Crystal & System & Method & Result \\
\hline
[TiOF4]2- in aqueous media & distorted tetragonal pyramidal, singlet & ωB97M-V/SMD//B3LYP-D4 with no outer waters & intrinsic atomic orbital charge on Ti 1.50 e; mean intrinsic atomic orbital charge per F ligand -0.66 e; intrinsic atomic orbital charge on the oxo ligand -0.86 e \\
aqueous species TiCl(OH)(H2O)4²⁺ & octahedral, S = 0 & ωB97M-V/SMD//B3LYP-D4 with no outer waters & intrinsic atomic orbital charge on Ti 1.43 e; intrinsic atomic orbital charge on the Cl ligand -0.36 e; mean intrinsic atomic orbital charge per water ligand 0.25 e; intrinsic atomic orbital charge on the hydroxide ligand -0.09 e; intrinsic atomic orbital charge on the most positive H 0.465 e \\
aqueous [TiO(CH4N2O)(OH)2(H2O)2] & distorted octahedral, singlet, ligand bound by 1 carbonyl O; ligand, in any protonation state: urea & ωB97M-V/SMD//B3LYP-D4 with no outer waters & intrinsic atomic orbital charge on Ti 1.37 e; intrinsic atomic orbital charge on the urea ligand 0.18 e; intrinsic atomic orbital charge on the oxo ligand -0.76 e; mean intrinsic atomic orbital charge per hydroxide ligand -0.51 e; mean intrinsic atomic orbital charge per water ligand 0.11 e; intrinsic atomic orbital charge on the most positive H 0.430 e \\
neutral complex [TiO(C4H2O4)(H2O)3] in water & distorted octahedral, singlet, ligand bound by 2 carboxyl O; ligand, in any protonation state: maleate & ωB97M-V/SMD//B3LYP-D4 with no outer waters & intrinsic atomic orbital charge on Ti 1.41 e; intrinsic atomic orbital charge on the maleate ligand -1.26 e; intrinsic atomic orbital charge on the oxo ligand -0.62 e; mean intrinsic atomic orbital charge per water ligand 0.16 e; intrinsic atomic orbital charge on the most positive H 0.448 e \\